Computed values

TS-4 in the NH₃-assisted hydrolysis of silicon nitride in water, modelled as Si-N bond cleavage in the Si(NH₂)(OH)₂-NHSiH₃ cluster, 3 further explicit waters, etchant at 1 mol/L, associative path; at this point: H transfer by ωB97M-V/SMD//B3LYP-D4 -> Wiberg bond order between the central Si and the leaving N 0.39, partial charge on the central Si from IAO population analysis 1.82 e, net atomic charge of the leaving N from IAO population analysis -0.92 e
second intermediate in the aqueous cleavage of the Si-N bond of Si(OH)3-NHSi(OH)3 (a cluster model of silicon nitride) by F⁻ with NH4⁺, 3 further explicit waters, etchant at 1 mol/L, its parts already together, associative path; at this point: adduct by ωB97M-V/SMD//B3LYP-D4 -> Wiberg bond order between the central Si and the leaving N 0.41, partial charge on the central Si from IAO population analysis 1.90 e, net atomic charge of the leaving N from IAO population analysis -0.97 e, Si-F Wiberg bond order (new bond) 0.52
third intermediate in the aqueous cleavage of the Si-N bond of Si(NH2)2(OH)-NHSiH3 (a cluster model of silicon nitride) by acid hydrolysis with H3O⁺, 6 further explicit waters, etchant at 1 mol/L, associative path; at this point: adduct by ωB97M-V/SMD//B3LYP-D4 -> Wiberg bond order between the central Si and the leaving N 0.78, partial charge on the central Si from IAO population analysis 1.78 e, net atomic charge of the leaving N from IAO population analysis -1.18 e
TS2 for NH₃-assisted Si–N hydrolysis of Si(CH₃)(NH₂)₂-NHSiH₃ (SiCN cluster model) in water, 3 further explicit waters, etchant at 1 mol/L, associative path; at this point: H transfer by ωB97M-V/SMD//B3LYP-D4 -> Wiberg bond order between the central Si and the leaving N 0.73, partial charge on the central Si from IAO population analysis 1.64 e, net atomic charge of the leaving N from IAO population analysis -1.17 e
the second intermediate in the aqueous cleavage of the Si-N bond of SiF3-NHBH2 (a cluster model of SiBN) by HF, 3 further explicit waters, etchant at 1 mol/L, associative path; at this point: adduct by ωB97M-V/SMD//B3LYP-D4 -> Wiberg bond order between the central Si and the leaving N 0.39, partial charge on the central Si from IAO population analysis 2.09 e, net atomic charge of the leaving N from IAO population analysis -0.84 e
first intermediate in the aqueous cleavage of the Si-N bond of Si(OSiH3)2(NH2)-NHSiH3 (a cluster model of silicon oxynitride) by H2PO4⁻, 3 further explicit waters, etchant at 1 mol/L, associative path; at this point: adduct by ωB97M-V/SMD//B3LYP-D4 -> Wiberg bond order between the central Si and the leaving N 0.77, partial charge on the central Si from IAO population analysis 1.79 e, net atomic charge of the leaving N from IAO population analysis -1.16 e
first transition state in the aqueous cleavage of the Si-N bond of Si(OSiH3)2(NH2)-NHSiH3 (a cluster model of silicon oxynitride) by HO2⁻ (keeping its O-O bond), 3 further explicit waters, etchant at 1 mol/L, associative path; at this point: Si-O forms by ωB97M-V/SMD//B3LYP-D4 (remark: the vibrations don't confirm a saddle) -> Wiberg bond order between the central Si and the leaving N 0.78, partial charge on the central Si from IAO population analysis 1.82 e, net atomic charge of the leaving N from IAO population analysis -1.19 e, Wiberg bond index (WBI) for the incipient Si–O bond 0.08
second TS in the cleavage of the Si-N bond of Si(NH₂)₂(OH)-NH₂ by HF with HCl in water (cluster model of Si₃N₄), 3 further explicit waters, etchant at 1 mol/L, its parts already together, associative path; at this point: 2 H transfers by ωB97M-V/SMD//B3LYP-D4 -> Wiberg bond order between the central Si and the leaving N 0.44, partial charge on the central Si from IAO population analysis 1.79 e, net atomic charge of the leaving N from IAO population analysis -0.78 e
second intermediate for Si-N bond breaking in Si3N4 wet etching by aqueous HF (cluster model Si(NH₂)₂(OH)-NHSiH₃), 4 further explicit waters, etchant at 1 mol/L, associative path; at this point: adduct by ωB97M-V/SMD//B3LYP-D4 -> Wiberg bond order between the central Si and the leaving N 0.43, partial charge on the central Si from IAO population analysis 1.83 e, net atomic charge of the leaving N from IAO population analysis -0.94 e, Si-F Wiberg bond order (new bond) 0.56
transition state 2 of the aqueous SiF₃-NHSiH₃ + H₃PO₄ reaction (Si-N cleavage, silicon nitride cluster model), 1 further explicit water, etchant at 1 mol/L, associative path; at this point: H transfer by ωB97M-V/SMD//B3LYP-D4 -> Wiberg bond order between the central Si and the leaving N 0.65, partial charge on the central Si from IAO population analysis 1.99 e, net atomic charge of the leaving N from IAO population analysis -1.10 e
the intermediate in the aqueous cleavage of the Si-N bond of Si(OPO(OH)2)(OH)2-NHSiH3 (a cluster model of nitride in phosphoric acid) by H3PO4 with H3O⁺, 3 further explicit waters, etchant at 1 mol/L, its parts already together, associative path; at this point: adduct by ωB97M-V/SMD//B3LYP-D4 -> Wiberg bond order between the central Si and the leaving N 0.43, partial charge on the central Si from IAO population analysis 1.87 e, net atomic charge of the leaving N from IAO population analysis -0.93 e
sixth transition state in the aqueous cleavage of the Si-N bond of Si(OSiH3)(NH2)2-NHSiH3 (a cluster model of silicon oxynitride) by two HF, 3 further explicit waters, etchant at 1 mol/L, its parts already together, associative path; at this point: Si-N breaks by ωB97M-V/SMD//B3LYP-D4 -> Wiberg bond order between the central Si and the leaving N 0.09, partial charge on the central Si from IAO population analysis 1.87 e, net atomic charge of the leaving N from IAO population analysis -1.01 e
the first transition state in the aqueous cleavage of the Si-N bond of SiF3-N(SiH3)2 (a cluster model of silicon nitride) by H2O2 (keeping its O-O bond), 3 further explicit waters, etchant at 1 mol/L, associative path; at this point: Si-O forms by ωB97M-V/SMD//B3LYP-D4 -> Wiberg bond order between the central Si and the leaving N 0.81, partial charge on the central Si from IAO population analysis 2.01 e, net atomic charge of the leaving N from IAO population analysis -1.35 e, Wiberg bond index (WBI) for the incipient Si–O bond 0.19
the first intermediate in the aqueous cleavage of the Si-N bond of Si(NHSiH3)2(NH2)-NHSiH3 (a cluster model of silicon nitride) by water (helped by NH3), 3 further explicit waters, etchant at 1 mol/L, associative path; at this point: adduct by ωB97M-V/SMD//B3LYP-D4 -> Wiberg bond order between the central Si and the leaving N 0.72, partial charge on the central Si from IAO population analysis 1.68 e, net atomic charge of the leaving N from IAO population analysis -1.17 e, Si-O Wiberg bond order (new bond) 0.45
second intermediate for Si-N bond breaking in Si3N4 wet etching by aqueous H₃PO₄ (cluster model Si(NHSiH₃)₂(OH)-NHSiH₃), 3 further explicit waters, etchant at 1 mol/L, associative path; at this point: adduct by ωB97M-V/SMD//B3LYP-D4 -> Wiberg bond order between the central Si and the leaving N 0.40
fourth intermediate in the aqueous cleavage of the Si-N bond of Si(OSiH3)2(NH2)-NHSiH3 (a cluster model of silicon oxynitride) by F⁻ with NH4⁺, 3 further explicit waters, etchant at 1 mol/L, its parts already together, associative path; at this point: adduct by ωB97M-V/SMD//B3LYP-D4 -> Wiberg bond order between the central Si and the leaving N 0.60, partial charge on the central Si from IAO population analysis 1.78 e, net atomic charge of the leaving N from IAO population analysis -1.15 e, Si-F Wiberg bond order (new bond) 0.47
fifth intermediate in the aqueous cleavage of the Si-N bond of Si(NH2)3-N(SiH3)2 (a cluster model of silicon nitride) by water (helped by H3PO4), 3 further explicit waters, etchant at 1 mol/L, associative path; at this point: adduct by ωB97M-V/SMD//B3LYP-D4 -> Wiberg bond order between the central Si and the leaving N 0.62, net atomic charge of the leaving N from IAO population analysis -1.32 e
intermediate in the aqueous cleavage of the Si-N bond of Si(OH)2F-NHSiH3 (a cluster model of silicon nitride) by two HF, 3 further explicit waters, etchant at 1 mol/L, its parts already together, associative path; at this point: adduct by ωB97M-V/SMD//B3LYP-D4 -> Wiberg bond order between the central Si and the leaving N 0.41, partial charge on the central Si from IAO population analysis 1.96 e, net atomic charge of the leaving N from IAO population analysis -0.94 e
third transition state in the aqueous cleavage of the Si-N bond of Si(NH2)2(OH)-N(SiH3)2 (a cluster model of silicon nitride) by H3PO4 with H3O⁺, 3 further explicit waters, etchant at 1 mol/L, its parts already together, associative path; at this point: Si-O forms and H transfer by ωB97M-V/SMD//B3LYP-D4 -> Wiberg bond order between the central Si and the leaving N 0.63, partial charge on the central Si from IAO population analysis 1.74 e, net atomic charge of the leaving N from IAO population analysis -1.32 e, Wiberg bond index (WBI) for the incipient Si–O bond 0.40
TS1 for Si–N bond cleavage in Si(OH)₃–NHSiH₃ (silicon nitride cluster model) by OH⁻ in water, 4 further explicit waters, etchant at 1 mol/L, associative path; at this point: Si-O forms and H transfer by ωB97M-V/SMD//B3LYP-D4 -> Wiberg bond order between the central Si and the leaving N 0.72, partial charge on the central Si from IAO population analysis 1.86 e, net atomic charge of the leaving N from IAO population analysis -1.19 e, Wiberg bond index (WBI) for the incipient Si–O bond 0.19
second TS in the aqueous Si-N bond-breaking reaction between H₃PO₄ and the SiF₃-N(CH₃)₂ cluster model of SiCN, 3 further explicit waters, etchant at 1 mol/L, associative path; at this point: Si-O forms by ωB97M-V/SMD//B3LYP-D4 -> Wiberg bond order between the central Si and the leaving N 0.45, partial charge on the central Si from IAO population analysis 2.00 e, net atomic charge of the leaving N from IAO population analysis -0.48 e, Wiberg bond index (WBI) for the incipient Si–O bond 0.06
first intermediate in the aqueous cleavage of the Si-N bond of SiF2-NH in the ring SiF2NH(SiH2NH)2 (a cluster model of silicon nitride) by water (helped by H3PO4), 3 further explicit waters, etchant at 1 mol/L, associative path; at this point: adduct by ωB97M-V/SMD//B3LYP-D4 -> Wiberg bond order between the central Si and the leaving N 0.73, partial charge on the central Si from IAO population analysis 1.88 e, net atomic charge of the leaving N from IAO population analysis -1.17 e, Si-O Wiberg bond order (new bond) 0.36
third transition state in the aqueous cleavage of the Si-N bond of Si(NH2)2F-N(SiH3)2 (a cluster model of silicon nitride) by HO2⁻ (keeping its O-O bond), 3 further explicit waters, etchant at 1 mol/L, associative path; at this point: Si-O forms and 2 H transfers by ωB97M-V/SMD//B3LYP-D4 -> Wiberg bond order between the central Si and the leaving N 0.61, partial charge on the central Si from IAO population analysis 1.77 e, net atomic charge of the leaving N from IAO population analysis -1.33 e, Wiberg bond index (WBI) for the incipient Si–O bond 0.31
fifth transition state in the aqueous cleavage of the Si-N bond of Si(NH2)2(OH)-NHSiH3 (a cluster model of silicon nitride) by OH⁻, 4 further explicit waters, etchant at 1 mol/L, associative path; at this point: H transfer by ωB97M-V/SMD//B3LYP-D4 -> Wiberg bond order between the central Si and the leaving N 0.34, partial charge on the central Si from IAO population analysis 1.74 e, net atomic charge of the leaving N from IAO population analysis -0.94 e
first transition state in the aqueous cleavage of the Si-N bond of SiCl(OH)2-NHSiH3 (a cluster model of nitride with leftover Cl) by HO2⁻ (keeping its O-O bond), 3 further explicit waters, etchant at 1 mol/L, associative path; at this point: Si-O forms by ωB97M-V/SMD//B3LYP-D4 -> Wiberg bond order between the central Si and the leaving N 0.77, partial charge on the central Si from IAO population analysis 1.71 e, net atomic charge of the leaving N from IAO population analysis -1.20 e, Wiberg bond index (WBI) for the incipient Si–O bond 0.13
eighth intermediate in the aqueous cleavage of the Si-N bond of SiF2-NH in the ring SiF2NH(SiH2NH)3 (a cluster model of silicon nitride) by water (helped by H3PO4), 3 further explicit waters, etchant at 1 mol/L, associative path; at this point: adduct by ωB97M-V/SMD//B3LYP-D4 -> Wiberg bond order between the central Si and the leaving N 0.53, partial charge on the central Si from IAO population analysis 1.89 e, net atomic charge of the leaving N from IAO population analysis -0.97 e, Si-O Wiberg bond order (new bond) 0.68
the fourth intermediate in the aqueous cleavage of the Si-N bond of Si(NH2)2F-N(SiH3)2 (a cluster model of silicon nitride) by H3PO4 with H3O⁺, 3 further explicit waters, etchant at 1 mol/L, its parts already together, associative path; at this point: adduct by ωB97M-V/SMD//B3LYP-D4 -> Wiberg bond order between the central Si and the leaving N 0.62, partial charge on the central Si from IAO population analysis 1.79 e, net atomic charge of the leaving N from IAO population analysis -1.32 e
first saddle point for HF₂⁻-driven Si-N bond cleavage in Si(CH₃)₂(NH₂)-NHSiH₃, a cluster model for SiCN, with the NH₄⁺ cation, in aqueous solution, 3 further explicit waters, etchant at 1 mol/L, its parts already together, associative path; at this point: Si-F forms by ωB97M-V/SMD//B3LYP-D4 -> Wiberg bond order between the central Si and the leaving N 0.84, partial charge on the central Si from IAO population analysis 1.60 e, net atomic charge of the leaving N from IAO population analysis -1.19 e, Wiberg bond index (WBI) for the incipient Si–F bond 0.10
the first intermediate in the aqueous cleavage of the Si-N bond of Si(SiH3)3-NHSiH3 (a cluster model of silicon-rich nitride) by F⁻, 3 further explicit waters, etchant at 1 mol/L, associative path; at this point: adduct by ωB97M-V/SMD//B3LYP-D4 -> Wiberg bond order between the central Si and the leaving N 0.75, partial charge on the central Si from IAO population analysis 0.66 e, net atomic charge of the leaving N from IAO population analysis -1.13 e, Si-F Wiberg bond order (new bond) 0.28
SiF₃-NHSiH₃ + F⁻ (aq), TS3 of Si-N cleavage, silicon nitride cluster model, 6 further explicit waters, etchant at 1 mol/L, associative path; at this point: H transfer by ωB97M-V/SMD//B3LYP-D4 -> Wiberg bond order between the central Si and the leaving N 0.52, partial charge on the central Si from IAO population analysis 1.95 e, net atomic charge of the leaving N from IAO population analysis -1.05 e
first transition state in the aqueous cleavage of the Si-N bond of Si(SiH3)2(NH2)-NHSiH3 (a cluster model of silicon-rich nitride) by water, 3 further explicit waters, in pure water, associative path; at this point: Si-O forms and H transfer by ωB97M-V/SMD//B3LYP-D4 -> Wiberg bond order between the central Si and the leaving N 0.84, partial charge on the central Si from IAO population analysis 0.86 e, net atomic charge of the leaving N from IAO population analysis -1.17 e, Wiberg bond index (WBI) for the incipient Si–O bond 0.07
the first intermediate in the aqueous cleavage of the Si-N bond of Si(OH)3-NHSi(NH2)3 (a cluster model of silicon nitride) by water (helped by H3PO4), 3 further explicit waters, etchant at 1 mol/L, associative path; at this point: adduct by ωB97M-V/SMD//B3LYP-D4 -> Wiberg bond order between the central Si and the leaving N 0.71, partial charge on the central Si from IAO population analysis 1.83 e, net atomic charge of the leaving N from IAO population analysis -1.19 e